Computed values

- chalcopyrite LiInSe<sub>2</sub>: HSE06 average volume per atom 26.3 Å³/atom